{"formula": "Al atom dissolved interstitially in amorphous InGaZnO₄", "case": "charge +3, mean over cells' lowest sites", "xc": "r2SCAN", "remark": "this method missed its lab check; a learned potential made the glass", "distance from Al to its nearest atom [Å]": 1.76}
{"formula": "Cu2ScAl", "sg": "Fm-3m", "xc": "RPBE", "remark": "not checked against measurements", "squared Drude plasma energy [eV²]": 24.5}
{"formula": "hydroxylated (1̄11) surface of monoclinic HfO₂ with 2.3 terminal OH/nm² and 2.3 bridging OH/nm²", "case": "band of the rock of CH2 bonded to C and Zn (one mode per cell) at the reacting site after the step O-H* + ZnEt2 → O-ZnEt* + C2H6, 1.3 nm² cell", "xc": "PBEsol", "remark": "not checked against measurements; the product may have lower forms", "infrared intensity (per cell, field normal to the surface) [km/mol]": 13}
{"formula": "Cr on Zr's site in free-standing monolayer 1T-ZrSe2", "xc": "HSE06", "remark": "a carrier spreads over the cell; such sites, shapes and spins missed their lab check", "distance from the Cr atom to its nearest neighbour, Se (charge 0) [Å]": 2.60, "Bader charge of the Cr atom (charge 0) [e]": 1.27}
{"formula": "the reaction CHC(O)CHC* → CCHCO* + CH* on Mo(110)", "xc": "harmonic transition-state theory on rev-vdW-DF2", "remark": "this method missed its lab check on barriers", "log10 of the forward rate constant in s⁻¹ (200 °C)": 7.0, "log10 of the forward rate constant in s⁻¹ (300 °C)": 8.1, "log10 of the forward rate constant in s⁻¹ (400 °C)": 9.0, "log10 of the backward rate constant in s⁻¹ (300 °C, per site at unit coverages)": 2.2}
{"formula": "C dangling bond (backed by three Si, a C adatom over a second-layer C) near the interface of SiO2 on the polar faces of 4H-SiC", "case": "0.5 Å into the amorphous SiO2 from interface 1, the Si face, (0001), of 4H-SiC against SiO2, total charge 0, reaction: C• + H2 → C-H + H", "xc": "HSE06 + transition-state theory with a kT/h prefactor", "remark": "one path at one site in one model; the released atom ends up bonded, not free; this method missed its lab check", "log10 of the zero-point-corrected forward rate per second (at 125 °C)": 7.2, "log10 of the zero-point-corrected forward rate per second (at 400 °C)": 9.8, "log10 of the zero-point-corrected reverse rate per second (at 125 °C)": -18.5, "log10 of the zero-point-corrected reverse rate per second (at 400 °C)": -5.4}
{"formula": "oxygen vacancy with incorporated hydrogen near the interface between amorphous HfO₂ and the amorphous InGaZnO₄ beneath it", "case": "1.0 Å into the amorphous InGaZnO4 from interface 1", "xc": "HISS", "remark": "one site in one model; includes a wider rearrangement of the stack; a lower structure may be missing; the passivant doesn't stay bonded at the defect; not checked against measurements", "passivation reaction energy (negative if exothermic) exchanging atoms with H2 molecules (Fermi level at mid-gap of amorphous InGaZnO4) [eV]": -2.24}
{"formula": "molybdenum disilicide", "sg": "I4/mmm", "case": "isolated 1.19 nm thick (101) slab, 12 atomic layers, both faces Si-terminated and cut 0.99 Å above the next Mo layer, 300 K, current along [010], by projection on atomic spheres", "xc": "r2SCAN", "share of the ballistic conductance (layer 1 from the top, Si) [%]": 4.7, "share of the ballistic conductance (layer 2 from the top, Mo) [%]": 28.0, "share of the ballistic conductance (layer 3 from the top, Si) [%]": 1.2, "share of the ballistic conductance (layer 4 from the top, Si) [%]": 1.4, "share of the ballistic conductance (layer 5 from the top, Mo) [%]": 13.9, "share of the ballistic conductance (layer 6 from the top, Si) [%]": 0.9}
{"formula": "quartz (silica)", "sg": "P3₂21", "case": "Sn–Mg complex (SnSi–MgSi), net spin 1 μB at charge +1 and 0 μB at charge 0", "xc": "r2SCAN", "remark": "it has rearranged away from the named sites; the same atoms are lower as another defect; this method missed its lab check", "transition level above valence band (+1/0) [eV]": 0.78, "transition level below conduction band (+1/0) [eV]": 5.82}
{"formula": "HfZrO4", "sg": "Pc", "case": "interstitial H next to interstitial O, polar orthorhombic phase, Hf and Zr in alternate (001) planes, charge +1, at a 3-fold site of O, C1 symmetry", "xc": "r2SCAN", "bond length H-O (at the defect) [Å]": 0.970, "distance H···O (to the nearest acceptor that the defect's H faces) [Å]": 2.117, "bond length O-O (at the defect) [Å]": 1.447, "net spin moment [μB]": 0}
{"formula": "bare Cu(111)", "case": "RuO4 adsorbed on a full inhibitor layer of ethanethiol (bound by EtSH → C2H5S* + ½ H2; 6.1 per nm²), less one molecule per cell,, 1.48 nm² cell, gas at 10 Pa", "xc": "transition-state theory on r2SCAN+rVV10", "remark": "not checked against measurements; the inhibitors move aside, over an unknown barrier; with estimated vibrations", "log10 of the equilibrium fractional coverage by the intact molecule, ignoring reactions (250 °C)": 0.0}
{"formula": "sapphire (alumina)", "case": "Mo incorporated on the Al sublattice (MoAl), in its lowest form at each charge", "xc": "HSE06", "remark": "the supercell may bias an open shell's anisotropy; not checked against measurements", "slope of the formation energy with tensile biaxial strain in the (001) plane (charge -1, Fermi level at the valence band top) [meV/%]": -403, "slope of the formation energy with tensile strain under uniaxial stress along [100] (charge -1, Fermi level at the valence band top) [meV/%]": -141}
{"formula": "Si:Bi (Fd-3m, 3.12 at.% substitutional, N_Bi = 1.5×10²¹ cm⁻³)", "case": "periodic array of neutral dopants, at the undoped r2SCAN lattice, no spin-orbit coupling", "xc": "HSE06 on r2SCAN geometries", "remark": "not checked against measurements", "Fermi level above the conduction band edge (undoped host with as many electrons in rigid bands) [eV]": 0.358, "density of states at the Fermi level (undoped host with as many electrons in rigid bands) [per eV per cm³]": 7.6e+21}
{"formula": "Tl₂Au", "sg": "I4/mcm", "case": "r2SCAN structure", "xc": "PBEsol + Boltzmann transport with a constant mean free path", "remark": "the same calculation in r2SCAN missed its lab check", "ordinary weak-field Hall coefficient at 295 K (negative if electron-like) (field along a) [×10⁻¹⁰ m³/C]": -3.29, "ordinary weak-field Hall coefficient at 295 K (negative if electron-like) (field along c) [×10⁻¹⁰ m³/C]": -1.15, "ordinary weak-field Hall coefficient at 295 K (negative if electron-like) (averaged over directions) [×10⁻¹⁰ m³/C]": -2.58}
{"formula": "bare W(110)", "case": "reaction HfCp(NMe2)3 → C11H22HfN3* + H* (by C-H scission; HfCp(NMe2)3 = (cyclopentadienyl)tris(dimethylamido)hafnium) at a full inhibitor layer of (dimethylamino)trimethylsilane (bound by SiMe3(NMe2) → SiC5H14N* + ½ H2; 2.0 per nm²), less one molecule per cell,, 1.48 nm² cell, gas at 10 Pa", "xc": "transition-state theory on rev-vdW-DF2//r2SCAN+rVV10", "remark": "not checked against measurements; an unconfirmed saddle; with estimated vibrations", "Arrhenius activation energy of the reaction from the adsorbed state (250 °C) [eV]": 0.89, "log10 of the rate constant of the reaction from the adsorbed state in s⁻¹ (250 °C)": 4.6, "log10 of the reverse rate constant in s⁻¹ (250 °C)": 0.2, "log10 of the reaction probability per collision (250 °C)": -0.9}
{"formula": "[WO₂(C₆H₆O₇)(OH)]⁻(aq)", "case": "distorted octahedral, singlet, ligand bound by 1 alcohol O and 2 carboxyl O, protonated at carboxyl O ×2; ligand, in any protonation state: citrate", "xc": "ωB97M-V/SMD//B3LYP-D4 with no outer waters", "intrinsic atomic orbital charge on W [e]": 2.04, "intrinsic atomic orbital charge on the citrate ligand [e]": -1.12, "mean intrinsic atomic orbital charge per oxo ligand [e]": -0.75, "intrinsic atomic orbital charge on the hydroxide ligand [e]": -0.42, "intrinsic atomic orbital charge on the most positive H [e]": 0.438}
{"formula": "wurtzite AlN", "sg": "P63mc", "case": "B on N's site, charge +4, B relaxed off the site, like an interstitial beside a vacancy", "xc": "HSE06", "distance from B to Al (the 4th nearest Al among the neighbors of B and of its starting site) [Å]": 2.97, "stretching force constant between B and Al (the 4th nearest Al among the neighbors of B and of its starting site) [eV/Å²]": 0.1, "distance from B to Al (the 5th nearest Al among the neighbors of B and of its starting site) [Å]": 4.11, "stretching force constant between B and Al (the 5th nearest Al among the neighbors of B and of its starting site) [eV/Å²]": 1.8}
{"formula": "wurtzite-structure GaN with 33.3% of its cation sites occupied by Er", "case": "stress-free, one quasi-random Ga32Er16N48 cell, lowest unconstrained path found for polarization reversal in 48 formula units", "xc": "LDA", "remark": "not checked against measurements", "switching barrier [meV per formula unit]": 66.9}
{"formula": "Ir adatom on Ru(0001)", "case": "unreacted with the surface", "xc": "RPBE", "remark": "the same calculation in r2SCAN+rVV10 missed its lab check", "binding energy against the free atom (positive if bound) [eV]": 5.43}
{"formula": "interstitial H2O (molecular or as 2 OH) in a-In-Ga-Zn-O with In:Ga:Zn = 5:1:6", "case": "mean over sites beside voids, Fermi level at the conduction band minimum, against water vapour", "xc": "r2SCAN", "remark": "a learned potential made the glass; not checked against measurements, and a related check on crystals missed; without dispersion", "formation energy (charge 0, as two hydroxyls) [eV]": -1.17, "formation energy (charge 0, as a whole molecule) [eV]": -0.69}
{"formula": "gas-phase dissociative ionization e⁻ + TiCl(OMe)2 → Ti(OMe)2 + Cl⁺ + 2 e⁻", "xc": "ωB97M-V//ωB97X-D3(BJ)", "remark": "not checked against measurements", "thermochemical threshold energy at 0 K [eV]": 17.88}
{"formula": "gas-phase ion-pair formation e⁻ + Mo(MeCp)(CO) → Mo(CO)⁺ + MeCp⁻ + e⁻", "xc": "PBE0-D3(BJ)//ωB97X-D3(BJ)", "remark": "not checked against measurements; a ground state's spin is unsure", "thermochemical threshold energy at 0 K [eV]": 8.85}
{"formula": "monoclinic P21/c ZrO₂ doped with 6.25% C on the cation sites", "case": "stress-free, one quasi-random Zr30C2O64 cell", "xc": "PBEsol", "remark": "not checked against measurements", "energy relative to the polar Pca21 phase [meV per formula unit]": -53.9}
{"formula": "isolated system of one neutral niobium atom and one neutral indium atom", "case": "lowest electronic state found, spin-unrestricted", "xc": "scalar-relativistic MP2", "remark": "unlike r2SCAN's", "net number of unpaired spins (0.4 Å apart)": 2, "net number of unpaired spins (0.45 Å apart)": 2, "net number of unpaired spins (1.6 Å apart)": 0.00}
{"formula": "cobalt substituting for tungsten next to one hydrogen adatom in free-standing monolayer 2H-WS₂", "xc": "HSE06", "most stable charge with Fermi level in mid gap [e]": 0.00, "highest stable charge [e]": 1, "lowest stable charge [e]": -1}
{"formula": "α-AlF₃(011̄2) with one extra AlF₃ formula unit", "case": "reaction Al* + 3 F* + TMEDA(g) → AlF3(TMEDA)(g) (TMEDA = tetramethylethylenediamine) at the added Al atom (originally bonded to 5 F), 1.92 nm² cell", "xc": "ωB97M-V//r2SCAN+rVV10", "remark": "not checked against measurements", "overall reaction energy per atom removed [eV]": 1.08}
{"formula": "amorphous indium-gallium oxide (3:1 In:Ga)", "case": "In atom (bonded to 5 O; to 6 O without the defect; 2.65 Å from the defect) at interstitial H (charge -1; as a hydroxyl; nearest metals In at 2.7 Å, In at 2.7 Å, In at 2.7 Å, Ga at 2.8 Å and In at 3.2 Å)", "xc": "r2SCAN", "remark": "not checked against measurements; a learned potential made the glass; metals trap two of the electrons, and in HSE06 such forms are almost never as stable as charge +1; includes a lasting rearrangement of the glass; without the cell's charged background, about 0.2 eV higher per unit of positive charge; with the core hole its sign may differ", "initial-state In 1s binding-energy shift (relative to its element's mean in the defect-free film) [eV]": 0.29, "initial-state In 1s binding-energy shift (relative to the same atom without the defect) [eV]": 0.26}
{"formula": "bare Rh(111)", "case": "Si atom (bonded to 2 N and 2 C) of intact adsorbed SiMe2(NMe2)2, coverage 1.01 per nm²", "xc": "RPBE ΔSCF on r2SCAN+rVV10 geometries", "remark": "not checked against measurements; the hole is probably overscreened in this small cell", "core-level Si 2p3/2 binding-energy shift (relative to Si bonded to 2 N and 2 C in gaseous SiMe2(NMe2)2, after adding the adsorbate-free surface's work function) [eV]": 0.91}
{"formula": "gaseous Bi(NH2)3⁺", "case": "doublet, cation of: triamidobismuth", "xc": "ωB97X-D3(BJ)", "shortest Bi-N distance (center to ligand) [Å]": 2.049, "longest Bi-N distance (center to ligand) [Å]": 2.220, "smallest N-Bi-N angle [degrees]": 72, "largest N-Bi-N angle [degrees]": 94}
{"formula": "(100)-(2×1) Si₀.₅Ge₀.₅ with a single H on each dimer atom, after trading 6.5 H per nm² for Cl", "case": "1.23 nm² cell", "xc": "r2SCAN+rVV10", "remark": "from a provisional projection; one random arrangement of the alloy", "mean ICOHP of the intact back bonds to Ge, Si before the modification (surface Ge bonded to 1 Cl of the added atoms) [eV]": -5.16, "mean ICOHP of the intact back bonds to Ge, Si after the modification (surface Ge bonded to 1 Cl of the added atoms) [eV]": -5.08}
{"formula": "the gas-phase oxidative addition Ir(CH2CHCH2)(CO)3 + NH3 → IrH(CH2CHCH2)(NH2)(CO)3", "xc": "transition-state theory with Eckart tunneling on ωB97M-V//ωB97X-D3(BJ)", "remark": "this method missed its lab check on rates; may be far slower at low pressure", "log10 of the reaction probability per collision (100 °C, high-pressure limit)": -29.1, "log10 of the reaction probability per collision (200 °C, high-pressure limit)": -23.9, "log10 of the reaction probability per collision (300 °C, high-pressure limit)": -20.4, "log10 of the reaction probability per collision (400 °C, high-pressure limit)": -17.9}
{"formula": "an isolated pair of neutral Y and Lu atoms", "case": "lowest electronic state found, relative to the separate atoms", "xc": "scalar-relativistic LDA", "remark": "not checked against measurements", "interaction energy (2.4 Å apart) [eV]": -1.246, "interaction energy (2.6 Å apart) [eV]": -1.829}